trigonal Ti3Si5C8 in P3m1 (cell parameters taken from Zr3Si5C8) was studied in r²SCAN, where its hole mass (harmonic mean over directions) equals 0.630 m_e.